Simulation summary

VSSe in P-6m2 by DFT (PBE) -> net magnetic moment μ 0.27 μ_B/atom